DFT results

Crystal & Space group & Case & Theory & Remark & Result \\
\hline
reaction [Ge(OH)6]²⁻ + C6H6O ⇌ [Ge(C6H5O)(OH)5]²⁻ + H2O in aqueous solution & - & ligand, in any protonation state: phenolate & r²SCAN-D4/SMD//B3LYP-D4 with 12 explicit outer waters & not checked against measurements, and ωB97M-V/SMD's mean absolute error on binding constants is 2.5 log units & decadic logarithm of K_eq at 25 °C 1.0 \\
diamond-cubic Ge & Fd-3m & Y on Ge's site, at the measured lattice, charge 0, spin 1/2, about C3v symmetry & DD-PBE0 on HSE06 geometries & this charge is never the stable one; probably depends on the cell's size; sensitive to the k-mesh & N↑ − N↓ summed over all Ge atoms 0.99 electrons; N↑ − N↓ summed over all Y atoms 0.01 electrons \\
the reaction Si2H6* → SiH3SiH2* + H* on Ni-terminated δ-Ni2Si(100) (axes b < a < c) precovered with 2.9 CH2CHCH2 per nm² & - & 1.05 nm² cell & harmonic transition-state theory on r²SCAN+rVV10//rev-vdW-DF2 & the same calculation in rev-vdW-DF2 missed its lab check on clean surfaces' barriers; the layer rearranges into a higher form than its reference, and a lower one may exist; it may split as it lands & log10(k_f/s⁻¹) at 200 °C 13.0; log10(k_f/s⁻¹) at 300 °C 13.0; log10(k_f/s⁻¹) at 400 °C 13.0 \\
A-La2O3 & - & Si_La-H_i pair, charge +1, spin 1/2, about C1 symmetry, nucleus: Si with 4 O at 1.64 to 1.67 Å, part of the defect, 4.07 Å from the atom with the most spin & hybrid DFT (HSE06) & this charge is never the stable one; probably depends on the cell's size; the isotropic part lacks core polarization & isotropic HFCC of ²⁹Si -13.4 MHz; anisotropic ²⁹Si hyperfine constant b (A∥ = a + 2b) -0.28 MHz \\
the aqueous cleavage of the Ga-P bond of Ga(OH)2(H2O)-PH2 (a cluster model of GaP) by acid hydrolysis with H3O⁺ & - & no further explicit waters, etchant at 1 mol/L, hydrolysis & ωB97M-V/SMD//B3LYP-D4 & this method missed its lab check; includes the metal's uptake of water; the metal may hold too few waters; with so few waters the separated reactants lie too high, so the etchant seems too reactive & ΔG(intermediate) vs. separated reactants (bond intact, no new ligand on the metal except H2O, 25 °C) -50.4 kJ/mol \\
hydroxylated (001) surface of anatase TiO2, bearing 4.7 terminal OH groups per square nanometre & - & reaction O-Ti(NMe2)3* + OH → O-Ti(NMe2)2(OH)* + NMe2 (ligand's substitution by a radical; following O-H* + Ti(NMe2)4 → O-Ti(NMe2)3* + HNMe2; the grafted Ti is bonded to one O of the surface), in-plane supercell area 1.28 nm² & r²SCAN+rVV10 & the starting surface has a lower form & product-state bond length of the newly formed Ti–O bond 1.79 angstrom \\
amorphous Ga-Zn oxide (Ga:Zn = 5:1) & - & Ga atom (bonded to 5 O; 3.68 Å from the defect) at interstitial H (charge -1; as a hydroxyl; nearest metals Zn at 2.5 Å, Ga at 2.5 Å, Ga at 2.5 Å, Ga at 2.6 Å and Ga at 2.8 Å) & DFT (r2SCAN) & not checked against measurements; a learned potential made the glass; metals trap two of the electrons; includes a lasting rearrangement of the glass; without the cell's charged background, about 0.2 eV higher per unit of positive charge; with the core hole its sign may differ & Ga 1s binding energy shift in the initial-state approximation, relative to the Ga mean in the pristine film -0.04 eV; Ga 1s binding energy shift in the initial-state approximation, relative to the same atom without the defect -0.12 eV \\
c-Si & - & Te_Si-Te_Si pair, charge +1, spin 1/2, about C3v symmetry, nucleus: Si with 3 Si at 2.33 to 2.35 Å and 1 Te at 2.57 Å, 4.88 Å from the atom with the most spin, mean of 3 alike & hybrid DFT (HSE06) & probably depends on the cell's size; the isotropic part lacks core polarization & eigenvalue of A(²⁹Si) closest to zero -1.10 MHz; intermediate-magnitude principal value of the ²⁹Si hyperfine tensor -1.11 MHz; largest-magnitude principal component of A(²⁹Si) -3.53 MHz \\